First-principles data

At the r²SCAN level, orthorhombic Sc2IF5 [Cmmm, No. 65] shows a magnetic moment of 0.00 μB/atom.
According to r2SCAN+rVV10, Cs2Li4SrGe24P24 [P4/m] has a density of 3.75 g/cm³ and a cohesive energy of 3.71 eV/atom.
According to r²SCAN, Ag10Ru(PO4)4F [C2] (remark: the magnetic order is undecided) has a largest atomic moment of 1.75 μB, a magnetisation of 0.08 T and a lead of parallel spins over the best other order of 0.0 meV per magnetic atom.
According to r²SCAN, the (111) surface of HfSnO4 [P2/c] has a surface energy of 1.39 J/m2.
According to r²SCAN, trigonal Al7Ca3Si5 [P31m, No. 157] has a density of 2.31 g/cm³, a cohesive energy of 3.91 eV/atom and a states at Fermi level of 0.236 per eV per atom.
According to r²SCAN, monoclinic Nb8SnSr3O24 [C2, No. 5] has a shear modulus of 52 GPa and a Young's modulus of 134 GPa.
At the r2SCAN+U level, orthorhombic Cr8Al7Sb8PoO48 [Cmm2, No. 35] shows a formation energy of -2.18 eV/atom.
At the r²SCAN level, cubic Zr4C3O [Pm-3m, No. 221] shows a formation energy of -1.49 eV/atom.
At the GGA-PBEsol level, an orthorhombic B5CN4(101) slab [Pmma, No. 51] shows a surface energy of 3.31 J/m2.
At the r²SCAN level, cubic Tc2WSi [Fm-3m, No. 225] shows a formation energy of -0.32 eV/atom.
According to r²SCAN, Zr [I4/mcm] has a density of 6.29 g/cm³, an energy above competing phases of 326 meV/atom, a cohesive energy of 5.36 eV/atom and a states at Fermi level of 1.25 per eV per atom. Experiment gives Zr (P63/mmc) a cohesive energy of 6.33 eV per atom (sublimation energy). Experiment gives Zr (hexagonal, P63/mmc) a density of 6.49 g/cm³.
At the r2SCAN+rVV10 level, BaCu3GeO [I4/mmm] shows a volume of 16.0 Å³/atom.
At the r2SCAN+rVV10 level, trigonal Th2FrAs3 [P-3m1, No. 164] shows a volume of 33.1 Å³/atom.
According to HSE, triclinic BeB2O4 [P1, No. 1] has a calculated band gap of 9.72 eV.
According to r²SCAN, orthorhombic Fe2ScSiC [Cmcm, No. 63] has a formation energy of -0.42 eV/atom.
At the r2SCAN+rVV10 level, 1T-TiS2 [P-3m1] shows a density of 3.21 g/cm³, an energy above competing phases of -28 meV/atom and a cohesive energy of 5.20 eV/atom. Experimentally, TiS2 (P-3m1) has a density of 3.22 g/cm³ (approximate) and a cohesive energy of 4.94 eV per atom (heats of formation).